Computed values

Formula & Space group & System & Method & Remark & Result \\
\hline
2H-tin disulfide & P3̄m1, No. 164 & strained +5.4% in shear between [11̄00] and [0001] & vdW-DF-cx & - & lowest optical phonon at the zone centre (negative if imaginary) 193.4 cm⁻¹ \\
CoCl2 & - & sheet, +2.4% biaxial strain in its plane & DFT-PBE & - & ionization energy 6.43 eV \\
Pt₄Tl₂Bi₃Cl₃ & - & two-dimensional crystal & DFT-PBE & doubtful & ionization energy 5.04 eV \\
YPb3 & Pm-3m & on the lattice of CaPb3 & DFT-PBEsol & - & lowest optical phonon at the zone centre (negative if imaginary) 62.95 cm⁻¹ \\
CuSnO₂ & - & two-dimensional crystal, +1% uniaxial strain along the shortest lattice vector & PBE+D3(BJ) & doubtful & work function 4.93 eV \\
ordered Si₂.₅Ge₀.₅P₄ & Pm, No. 6 & - & DFT (r2SCAN) & - & volume 20.4 Å³ per atom \\
PbSiGe2 & P3m1 & -3% biaxial strain in the (11-20) plane, other dimensions held & MACE-MPA-0 (machine-learned potential) & - & energy relative to the unstrained cell 21.99 meV/atom; mean in-plane stress, positive in tension -4.822 GPa \\
Pb₂AsTaO₆ & Fm3̄m, No. 225 & - & SevenNet-l3i5 (machine-learned potential) & - & lowest optical phonon at the zone centre (negative if imaginary) -177.2 cm⁻¹ \\